Task: estimate the r2SCAN meta-GGA result for AlBN$_2$ in R3m (-0.75% [0001] uniaxial strain) (remark: without LO-TO splitting).
Answer: ω$_{max}$(Γ) 1179 cm⁻¹

Q: What does PET-OMat-S (machine-learned potential) give for BeZn$_3$S$_4$ in P$\bar{4}$3m (remark: without LO-TO splitting)?
A: The ω$_{max}$(Γ) is 482 cm⁻¹.

Task: estimate the PET-OMAD-S (machine-learned potential) result for NiCu$_4$ in I4/m ((001) plane strained biaxially by -1.2%) (remark: without LO-TO splitting).
Answer: ω$_{max}$(Γ) 250 cm⁻¹

Task: estimate the r2SCAN meta-GGA result for CaAl$_2$TiO$_6$ in R$\bar{3}$ (remark: without LO-TO splitting).
Answer: ω$_{max}$(Γ) 683 cm⁻¹

Q: What does PET-MAD-S 1.6 (machine-learned potential) give for Hf6PtAl2 in P-62m (at 8 GPa) (remark: without LO-TO splitting)?
A: The ω$_{max}$(Γ) is 342 cm⁻¹.

Q: What does DFT (PBEsol) give for Mg$_2$SnGeSe$_6$ in R3 (remark: without LO-TO splitting)?
A: The ω$_{max}$(Γ) is 257 cm⁻¹.

Task: estimate the SevenNet-0 (machine-learned potential) result for Sb$_2$CrO$_2$S$_3$ in I4/mmm (remark: without LO-TO splitting).
Answer: ω$_{max}$(Γ) 485 cm⁻¹

Task: estimate the rVV10 result for WMo2Se2Te4 in P-6m2 (-4.5% biaxial strain in the (0001) plane, other dimensions held) (remark: without LO-TO splitting).
Answer: ω$_{max}$(Γ) 290 cm⁻¹